| Crystal | Case | Functional | Remark | Result |
|---|---|---|---|---|
| gaseous Rh(C5Me5)(CO) | name: carbonyl(pentamethylcyclopentadienyl)rhodium | PBE0-D3(BJ)//ωB97X-D3(BJ) | a ground state's spin is unsure | electronic energy of the triplet relative to the singlet 0.04 eV |
| gaseous Hf(SH)2 | name: bis(sulfanyl)hafnium | r2SCAN-D4//ωB97X-D3(BJ) | - | electronic energy of the triplet relative to the singlet 0.17 eV |
| gaseous RhCl2(OH) | name: dichloro(hydroxo)rhodium | PBE0-D3(BJ)//ωB97X-D3(BJ) | a ground state's spin is unsure | electronic energy of the triplet relative to the singlet 0.01 eV |
| gaseous SiCp⁻ | singlet, rearranged, anion of: (cyclopentadienyl)silicon | ωB97M-V//ωB97X-D3(BJ) | a ground state's spin is unsure | electronic energy of the triplet relative to the singlet 0.26 eV |
| gaseous Ta(OEt)2⁺ | singlet, cation of: diethoxotantalum | ωB97M-V//ωB97X-D3(BJ) | a ground state's spin is unsure; spin-contaminated | electronic energy of the triplet relative to the singlet 0.10 eV |
| gaseous PdBr2 | name: palladium dibromide | PBE0-D3(BJ)//ωB97X-D3(BJ) | - | electronic energy of the triplet relative to the singlet 0.01 eV |
| gaseous HfHF2⁻ | singlet, anion of: difluorohydridohafnium | r2SCAN-D4//ωB97X-D3(BJ) | - | electronic energy of the triplet relative to the singlet 0.35 eV |
| gaseous RhOF2⁺ | singlet, cation of: difluorooxorhodium | r2SCAN-D4//ωB97X-D3(BJ) | a ground state's spin is unsure | electronic energy of the triplet relative to the singlet 0.03 eV; electronic energy of the quintet relative to the singlet 0.45 eV |
| gaseous MoO(acac)⁻ | singlet, anion of: (acetylacetonato)oxomolybdenum | r2SCAN-D4//ωB97X-D3(BJ) | the triplet is spin-contaminated, so the true gap may differ much | electronic energy of the triplet relative to the singlet 0.01 eV |
| gaseous SbCl2⁻ | singlet, anion of: antimony dichloride | r2SCAN-D4//ωB97X-D3(BJ) | a ground state's spin is unsure | electronic energy of the triplet relative to the singlet -0.10 eV |
| gaseous ZrOCl⁻ | singlet, anion of: chlorooxozirconium | PBE0-D3(BJ)//ωB97X-D3(BJ) | - | electronic energy of the triplet relative to the singlet 0.15 eV |
| gaseous FeCpEt(CO) | name: carbonyl(cyclopentadienyl)(ethyl)iron | r2SCAN-D4//ωB97X-D3(BJ) | a ground state's spin is unsure | electronic energy of the triplet relative to the singlet 0.27 eV |
| gaseous WF3⁺ | singlet, cation of: tungsten trifluoride | r2SCAN-D4//ωB97X-D3(BJ) | a ground state's spin is unsure | electronic energy of the triplet relative to the singlet 0.00 eV |
| gaseous HfF(NH3)⁺ | singlet, cation of: amminefluorohafnium | B2GP-PLYP-D3(BJ)//ωB97X-D3(BJ) | - | electronic energy of the triplet relative to the singlet 0.24 eV |
| gaseous Pd(O2CH)⁺ | singlet, cation of: (formato)palladium | r2SCAN-D4//ωB97X-D3(BJ) | - | electronic energy of the triplet relative to the singlet 0.22 eV |
| gaseous Sc(SH) | name: (sulfanyl)scandium | PBE0-D3(BJ)//ωB97X-D3(BJ) | a ground state's spin is unsure | electronic energy of the triplet relative to the singlet -0.03 eV |
| gaseous CrOCl3⁺ | singlet, cation of: trichlorooxochromium | B2GP-PLYP-D3(BJ)//ωB97X-D3(BJ) | - | electronic energy of the triplet relative to the singlet 3.66 eV |
| gaseous ZrOF⁻ | singlet, anion of: fluorooxozirconium | B2GP-PLYP-D3(BJ)//ωB97X-D3(BJ) | - | electronic energy of the triplet relative to the singlet 0.55 eV |
| gaseous Mo(NH2)4 | name: tetraamidomolybdenum | ωB97M-V//ωB97X-D3(BJ) | - | electronic energy of the triplet relative to the singlet 0.33 eV |
| gaseous RuCl3Br | name: bromotrichlororuthenium | r2SCAN-D4//ωB97X-D3(BJ) | a ground state's spin is unsure | electronic energy of the triplet relative to the singlet 0.17 eV; electronic energy of the quintet relative to the singlet -0.02 eV |
| gaseous RuO2Cl2 | name: dichlorodioxoruthenium | r2SCAN-D4//ωB97X-D3(BJ) | - | electronic energy of the triplet relative to the singlet 0.13 eV |
| gaseous RuOBr⁺ | singlet, cation of: bromooxoruthenium | r2SCAN-D4//ωB97X-D3(BJ) | a ground state's spin is unsure | electronic energy of the triplet relative to the singlet 0.06 eV; electronic energy of the quintet relative to the singlet -0.07 eV |
| gaseous Rh(PF3)⁻ | singlet, anion of: (trifluorophosphine)rhodium | r2SCAN-D4//ωB97X-D3(BJ) | - | electronic energy of the triplet relative to the singlet 0.57 eV |
| gaseous Rh(CO)(PH3)⁺ | singlet, cation of: carbonyl(phosphine)rhodium | B2GP-PLYP-D3(BJ)//ωB97X-D3(BJ) | a ground state's spin is unsure | electronic energy of the triplet relative to the singlet 0.36 eV |